DFT results

| Crystal | System | Functional | min. N bond length (most stable DW site) [Å] | Bader charge on N at the lowest-energy domain-wall site [e] | min. N bond length (preferred domain) [Å] | QTAIM (Bader) net charge of N in its favored domain [e] |
|---|---|---|---|---|---|---|
| N in place of O at the head-to-tail 90° domain wall on (101) in tetragonal PbTiO3 | charge -1, defect at (0, 0.5, 0.5) of the non-polar parent's cell, one defect per 89 Å² of wall | r²SCAN+rVV10 | 1.82 | -1.46 | 1.92 | -1.50 |